DFT results

When the (110) surface of tetragonal lanthanum dicarbide in I4/mmm, #139 (slab thickness = 11.2 Å) is calculated with GGA-PBE, the work function is 2.42 eV.
In the lab, bulk As2Se3 (P21/c) shows a band gap of 1.8 eV. We ran PBE0@PBE on a 2D form of monoclinic arsenic triselenide in P2_1/c, #14 (3-layer-thick film) and found that its theoretical band gap is 2.91 eV.
We ran PET-OMAD-S (machine-learned potential) on C3GePb2SiSn in P1, #1 and found that its shear modulus (Hill average) is 55.57 GPa, its Young's modulus (Hill average) is 139.7 GPa, its highest zone-centre vibration of the computed cell is 719.2 cm⁻¹ and its energy of mixing from GeSi3C3Sn and GePb3C3Sn in the Cm structure is -5.913 meV/atom.
Measurements on the (110) surface of GaSb (F-43m) find an electron affinity of 4.06 eV (single crystal, (110) face, photoelectric threshold minus gap). We ran DFT-LDA on the (110) surface of gallium antimonide (slab thickness = 4.3 Å) and found that its electron affinity is 4.11 eV.